Computed values

We ran r2SCAN meta-GGA on the (112) surface of GdSi2 (I41/amd) and found that its specific surface energy is 0.7 J m⁻².

When a (210)-oriented B2 YCu surface is calculated with r2SCAN meta-GGA, the specific surface energy is 1.4 J m⁻².

When a (210)-oriented MgAuIn surface (F-43m) is calculated with r2SCAN+rVV10, the specific surface energy is 1.1 J m⁻².

We ran r2SCAN+rVV10 on a (331)-oriented half-Heusler MgAuSn surface and found that its specific surface energy is 1.1 J m⁻².

When a (001)-oriented MgAlSi surface (Pnma) is calculated with r2SCAN meta-GGA, the specific surface energy is 0.7 J m⁻².

We ran r2SCAN+rVV10 on a (20-1)-oriented La3BiO2 surface (C2/m) and found that its specific surface energy is 0.7 J m⁻².

We ran r2SCAN meta-GGA on a (210)-oriented LaZn11 surface (I4_1/amd) and found that its specific surface energy is 1.1 J m⁻².

We ran r2SCAN meta-GGA on the (001) surface of Na3GaS3 (P21/c) and found that its specific surface energy is 0.3 J m⁻².

We ran r2SCAN+rVV10 on the (107) surface of SrY2O2 (I4/mmm) and found that its specific surface energy is 0.8 J m⁻².

We ran r2SCAN+rVV10 on a (01-15)-oriented Sc3S2 surface (R-3m) and found that its specific surface energy is 0.9 J m⁻².

We ran DFT (PBEsol) on a (20-1)-oriented Hg8Cd7PdO16 surface (C2/m) and found that its specific surface energy is 0.3 J m⁻².

We ran r2SCAN meta-GGA on a (201)-oriented Nb6AuSb surface (Pm-3) and found that its specific surface energy is 2.1 J m⁻².